Simulation summary

When the reaction MoOCl4 → MoOCl3* + Cl* at a full inhibitor layer of butanal (bound by butanal → C4H7O* + ½ H2; 4.0 per nm²) on pristine W(110) (1.48 nm² cell) is calculated with r2SCAN+rVV10 (remark: not checked against measurements; a product has no bond to the surface, and might desorb; the inhibitors move aside, over an unknown barrier), the reaction energy before product desorption, relative to the separated reactants is -1.87 eV.